DFT results

Compound  Symmetry  Case  Theory  Remark  Result
clean monoclinic ZrO2(-111) surface  -  Cl atom (bonded to 2 Zr of the surface) of reacted SiMeCl3 (split into CH3Cl2Si (on O and Zr) and Cl (on Zr)), coverage 0.75 per nm²  r²SCAN on r²SCAN+rVV10 geometries  other products may be lower  ground-state q_Bader(Cl) -0.73 e; Bader charge of Cl with the core hole (hole charge included) 0.00 e; increase in the adsorbate's Bader electron population with the core hole (an overestimate of the charge transfer) 0.23
GaF3(01-12) at its fivefold site  -  reaction Ga(tfac)* + 2 F* → Ga vacancy + GaF2(tfac)(g) (tfac = trifluoroacetylacetonate) at a top Ga atom (originally bonded to 5 F), 2.01 nm² cell  rev-vdW-DF2//r²SCAN+rVV10  not checked against measurements  energy required for desorption of the etch product 3.79 eV
cubic Y2O3  Ia-3  Ge on Y's site next to a vacancy of Y, charge -1, spin 1/2, on the Y site with 6 O at a mean 2.28 Å and the Y site with 6 O at a mean 2.28 Å, about C1 symmetry  HSE06  this charge is never the stable one  total spin-up minus spin-down population of the Ge atoms 0.00 electrons; total spin-up minus spin-down population of the O atoms 1.02 electrons; total spin-up minus spin-down population of the Y atoms -0.02 electrons
(101) surface of α-cristobalite SiO2 with a single-silanol density of 4.9 nm⁻²  -  N atom (in C6H20N4Ta; bonded to 2 H and Ta; accepting an H bond from O) of the adsorbed product of the step O-Ta(NMe2)4* + NH3 → O-Ta(NH2)(NMe2)3* + HNMe2 (earlier: Ta(NMe2)5 binds at O-H and loses NMe2 as HNMe2), coverage 0.61 per nm²  PBEsol ΔSCF on r²SCAN+rVV10 geometries  not checked against measurements; the product may have lower forms  N 1s chemical shift referenced to the nitrogen atom bonded to 3 H in the free NH3 molecule -2.00 eV
P on Si's site with added H near the interface of SiO2 on Si0.75Ge0.25(001) strained to Si  -  3.5 Å into the Si0.75Ge0.25 from interface 1  TASK  one site in one model; shallow levels aren't counted; the passivant doesn't stay bonded at the defect  equilibrium defect charge state across the full band gap of Si0.75Ge0.25 0.00 e
La2O3(0001) (hexagonal, hydroxylated, 10.0 OH/nm²)  -  surface O atom (bonded to H and 3 La; 0.2 Å below the adsorbate-free surface's top heavy atom) beside reacted SiHCl3 (split into Cl2HSi (on O) and Cl (on La)), coverage 0.83 per nm²  r²SCAN ΔSCF on r²SCAN+rVV10 geometries  its lab check passed, but had no case like this; one of several forms of this termination; the surface is metastable, as it has a lower form; the substrate's O line converged slowly; other products may be lower; a little less sure, as it converged slowly  O 1s core-level shift with respect to the substrate line 1.97 eV; relaxation contribution to the O 1s chemical shift with respect to the substrate peak 1.35 eV
Al  Fm-3m  randomly placed Sn atoms on Al sites, 12.0 per 100 lattice sites  PBEsol  -  shortest Sn–Sn distance 3.00 angstrom; minimum Sn–Al nearest-neighbor distance 2.85 angstrom; shortest Al–Al distance 2.71 angstrom
glassy InGaZnO4  -  In atom (with a share of the trapped electrons; neighbours O at 2.07, 2.20, 2.24 and 2.31 Å; H at 2.30 Å; nearest metal In at 2.80 Å; 1.95 Å from the defect) at an O vacancy with one H 2.3 Å away (charge -1; as H on metal; the missing O was bonded to 3 In and 1 Ga; the metals nearest to the vacant site are In at 1.9 Å, In at 1.9 Å, Ga at 2.1 Å, In at 2.6 Å and Ga at 3.6 Å)  HSE06 on r²SCAN geometries  such values missed their lab check, which had only other elements; a learned potential made the glass; it may ionize in a larger cell; metals trap two of the electrons, and in HSE06 such forms are almost never as stable as charge +1  QCC C_Q for In-115 -301 MHz; EFG asymmetry parameter η 0.25
free-standing (001) slab of monoclinic (P21/c) HfO2 with 6 cation layers  -  2×1 cell, bare, doped with 2 Dy for Hf and 1 O vacancy per 53 Å² cell, dopants in the outermost cation layer  r²SCAN+rVV10  this method missed its lab check  Dy segregation energy relative to the film center, negative when favorable -1.122 eV per Dy
GaN  -  Zn on the Ga site neighboring Zn on the Ga site, charge 0, spin 1, about Cs symmetry, nucleus: Ga with 4 N at 1.92 to 1.96 Å, 3.83 Å from the atom with the most spin  DD-PBE0 on HSE06 geometries  probably depends on the cell's size  ⁶⁹Ga quadrupole coupling constant -10.5 MHz; N↑ − N↓ in the atom's Voronoi cell -0.003 electrons
the reaction Ir(CH2CHCHCH2)(Cp)* + O* → Ir(cyclo[CCHCHCHCH])(CH2CHCHCH2)* + OH* on Ir(100)  -  -  RPBE//rev-vdW-DF2  this method puts whole depositions too far uphill; an adsorbate's ring lies on the surface, and has nearly left its metal  reaction energy relative to isolated adsorbed species, without coadsorbate interactions -3.40 eV
an O vacancy near the interface of amorphous HfO2 on amorphous Al2O3  -  4.1 Å into the amorphous Al2O3 from interface 1, at a site bonded to 3 Al, Fermi level at the VBM of amorphous HfO2, against O2 molecules  HSE06  one site in one model; not checked against measurements  formation energy, charge state 0 6.68 eV